Crystal; System; Theory; Remark; Result
gaseous GeCl2(OiPr); name: dichloro(isopropoxo)germanium; ωB97M-V//ωB97X-D3(BJ); not checked against measurements; "vertical IP 8.98 eV; vertical electron affinity 2.42 eV; AEA 3.59 eV; anion vertical detachment energy 4.39 eV"
gaseous C2F3; name: trifluorovinyl radical; B2GP-PLYP-D3(BJ)//ωB97X-D3(BJ); not checked against measurements; "vertical IP 10.49 eV; vertical electron affinity 1.55 eV; anion vertical detachment energy 3.05 eV"
gaseous TiCp(OMe); name: (cyclopentadienyl)(methoxo)titanium; r²SCAN-D4//ωB97X-D3(BJ); not checked against measurements; "vertical IP 6.07 eV; adiabatic ionization potential 5.97 eV"
gaseous P(tBu); name: (tert-butyl)phosphorus; CCSD(T)//ωB97X-D3(BJ); not checked against measurements; "vertical IP 8.73 eV; adiabatic ionization energy (rearranged cation) 7.35 eV; vertical electron affinity 0.74 eV; AEA 0.85 eV; anion vertical detachment energy 0.84 eV"
gaseous InOCl; name: chlorooxoindium; CCSD(T)//ωB97X-D3(BJ); not checked against measurements; "vertical IP 9.86 eV; adiabatic ionization potential 9.62 eV; vertical electron affinity 1.00 eV; AEA 2.01 eV; anion vertical detachment energy 3.27 eV"
gaseous Ti(NH2)2; name: diamidotitanium; PBE0-D3(BJ)//ωB97X-D3(BJ); not checked against measurements; "vertical IP 6.48 eV; adiabatic ionization potential 6.34 eV; vertical electron affinity 0.27 eV; AEA 0.32 eV; anion vertical detachment energy 0.34 eV"
gaseous 1,3-C4H6; name: 1,3-butadiene; CCSD(T)//ωB97X-D3(BJ); -; "vertical IP 9.28 eV; adiabatic ionization potential 9.03 eV"
gaseous SnMeBr3; name: tribromo(methyl)tin; CCSD(T)//ωB97X-D3(BJ); not checked against measurements; "vertical IP 10.58 eV; adiabatic ionization potential 9.93 eV; vertical electron affinity 0.61 eV; AEA 1.90 eV; anion vertical detachment energy 3.02 eV"
gaseous Nb(NtBu)H; name: (tert-butylimido)hydridoniobium; r²SCAN-D4//ωB97X-D3(BJ); not checked against measurements; "vertical IP 6.69 eV; adiabatic ionization potential 6.62 eV; vertical electron affinity 0.58 eV"
gaseous Ru(CO)(PH3); name: carbonyl(phosphine)ruthenium; PBE0-D3(BJ)//ωB97X-D3(BJ); "not checked against measurements; a ground state's spin is unsure"; "vertical IP 7.00 eV; adiabatic ionization potential 6.59 eV; vertical electron affinity 0.78 eV; AEA 0.91 eV"
gaseous BF3(OMe2); name: (dimethyl ether)trifluoroboron; CCSD(T)//ωB97X-D3(BJ); not checked against measurements; "vertical IP 12.39 eV; IE_ad (cation made up of loosely associated fragments) 10.36 eV; adiabatic electron affinity (optimised anion fragmented but still loosely held together) 0.95 eV; VDE of the anion (dissociated into weakly bound fragments) 5.57 eV"
gaseous SnCl2Br2; name: dibromodichlorotin; B2GP-PLYP-D3(BJ)//ωB97X-D3(BJ); not checked against measurements; "vertical IP 11.06 eV; adiabatic ionization potential 10.49 eV; vertical electron affinity 1.51 eV; AEA 2.58 eV; anion vertical detachment energy 3.59 eV"